{"formula": "4H-SiC", "sg": "P63mc", "case": "H interstitial, 4H polytype, charge +1, Cs symmetry, local vibrational mode: the 3rd highest of 3, mostly of atoms other than the defect's H, in a phonon gap", "xc": "r²SCAN", "remark": "its lab check passed, but had no case like this", "¹²C→¹³C isotope shift of the harmonic frequency for one C atom 1.11 Å from the defect's H [cm⁻¹]": -16.8}
{"formula": "m-HfO2", "case": "pair made of a Si dopant on a Hf site and an Y dopant on a Hf site, charge -1, C1 symmetry, local vibrational mode: the 3rd highest of 3, mainly a stretch of O-Si", "xc": "r²SCAN", "remark": "its lab check passed, but had no case like this; the structure may be metastable in r2SCAN; may lie within the host's longitudinal optical band", "²⁸Si→³⁰Si isotope shift of the harmonic frequency for the defect's Si atom [cm⁻¹]": -5.5}
{"formula": "Si", "case": "pair made of a substitutional N dopant and the H interstitial, charge 0, C3v symmetry, local vibrational mode: the 2nd highest of 3, 2-fold degenerate", "xc": "r²SCAN", "change in harmonic vibrational frequency on ¹⁵N labelling of the ¹⁴N atom of the defect [cm⁻¹]": -17.4}
{"formula": "quartz (SiO2)", "sg": "P3221", "case": "pair made of a F dopant on an O site and a missing Si atom, charge -1, C1 symmetry, local vibrational mode: the 2nd highest of 2, mainly a stretch of Si-F, in a phonon gap", "xc": "r²SCAN", "remark": "its lab check passed, but had no case like this", "harmonic frequency shift on substituting ³⁰Si for ²⁸Si at a neighboring site 1.57 Å from the defect F atom [cm⁻¹]": -13.0}
{"formula": "β-Ga2O3", "case": "pair made of the H interstitial and the H interstitial, charge 0, Cs symmetry, local vibrational mode: the 2nd highest of 4, mainly a rattling of the whole H2 molecule", "xc": "r²SCAN", "remark": "the structure may be metastable in r2SCAN", "change in harmonic vibrational wavenumber upon substituting deuterium for both hydrogen atoms in the defect [cm⁻¹]": -307.1, "harmonic H/D frequency ratio with both H atoms of the defect replaced by D": 1.368}
{"formula": "gallium nitride GaN", "case": "pair made of a Fe dopant on a Ga site and a Si dopant on a Ga site, charge +1, C1 symmetry, local vibrational mode: the 3rd highest of 7", "xc": "r²SCAN", "remark": "may lie within the host's longitudinal optical band", "²⁸Si→³⁰Si isotope shift of the harmonic frequency for the defect's Si atom [cm⁻¹]": -3.1}
{"formula": "alpha-Al2O3", "case": "pair made of a C dopant on an Al site and the H interstitial, charge +2, C1 symmetry, local vibrational mode: the 5th highest of 6, a bend or wag of H across its bond to O", "xc": "r²SCAN", "remark": "may depend on the cell's size and k-points", "harmonic wavenumber shift Δν for ¹⁸O-for-¹⁶O substitution at one oxygen atom 1.01 Å from the defect's hydrogen [cm⁻¹]": -3.5}
{"formula": "β-Si3N4", "sg": "P63/m", "case": "Ge on Si's site next to interstitial H, charge +1, C1 symmetry, local vibrational mode: the 4th highest of 4, mostly of atoms other than the defect's H, in a phonon gap", "xc": "r²SCAN", "remark": "its lab check passed, but had no case like this", "Δω_harm (H→D at the defect) [cm⁻¹]": -14.4, "harmonic frequency ratio r = ω(H)/ω(D) for deuterium substitution of the defect's hydrogen": 1.019, "Δω_harm (¹⁴N → ¹⁵N at an N site 1.07 Å from the defect H) [cm⁻¹]": -17.5}
{"formula": "monoclinic indium gallium zinc oxide InGaZnO4", "sg": "P2/m", "case": "pair made of a Mg dopant on a Zn site and the H interstitial, Ga and Zn ordered in rows, charge +1, C1 symmetry, local vibrational mode: the highest of 3, mainly a stretch of O-H", "xc": "r²SCAN", "Δω_harm (H→D at the defect) [cm⁻¹]": -998.6, "harmonic frequency ratio r = ω(H)/ω(D) for deuterium substitution of the defect's hydrogen": 1.377, "harmonic wavenumber shift Δν for ¹⁸O-for-¹⁶O substitution at one oxygen atom 0.97 Å from the defect's hydrogen [cm⁻¹]": -10.7}
{"formula": "aluminum arsenide AlAs", "case": "pair made of an O dopant on an As site and the H interstitial, charge 0, Cs symmetry, local vibrational mode: the 8th highest of 10 found about its light atoms, in a phonon gap", "xc": "r²SCAN", "remark": "its lab check passed, but had no case like this; further local modes may be missing", "harmonic ¹⁶O → ¹⁸O isotope shift for the defect O atom [cm⁻¹]": -2.2}
{"formula": "tungstenite (WS2)", "sg": "P63/mmc", "case": "pair made of a Cl dopant on a S site and a N dopant on a S site, 2H polytype, at the measured lattice, charge 0, C3v symmetry, local vibrational mode: the highest of 3, 2-fold degenerate", "xc": "r²SCAN", "change in harmonic vibrational frequency on ¹⁵N labelling of the ¹⁴N atom of the defect [cm⁻¹]": -20.4}